First-principles data

r2SCAN run on tetragonal NaHgPS4 (I-4) finished: orientationally averaged electronic relative permittivity εr,∞ = 4.559, zero-frequency electronic refractive index (directional average) = 2.135, birefringence Δn (ne − no) = 0.027
LDA run on monoclinic SrGe2I6 (C2/m) finished: calculated bandgap energy = 2.17 eV
PBEsol+DMFT run on tetragonal Zr2TiCu (P4/mmm) finished: maximum dynamically screened moment of a d shell in the paramagnetic state = 0.093 μB, maximum equal-time d-shell moment = 1.638 μB, quasiparticle mass renormalisation = 1.045
PET-OMAD-S (machine-learned potential) run on WIr5Al4 (P4/mmm) (remark: without LO-TO splitting) finished: highest optical phonon frequency at Γ = 419 cm-1
r2SCAN run on tetragonal Cs2SrMnI4Br2 (I4/mmm) finished: hole eff. mass (directional harmonic avg.) = 0.807 m_e, maximum phonon frequency at Γ (simulation cell) = 183.9 cm-1, largest on-site spin moment = 4.574 μB
LDA run on AgCa2Br5 (C2/c) (remark: doubtful) finished: hole eff. mass (directional harmonic avg.) = 0.929 m_e
HSE06 run on orthorhombic Ca2Rh2Zn (Immm) finished: density of states N(E) averaged over approximately EF ± 0.2 eV = 0.263 states/eV per atom
HSE06 run on tetragonal Y3Mg2In (P4/mmm) (remark: doubtful: it includes the strain energy of another functional's geometry) finished: formation energy = -0.32 eV atom⁻¹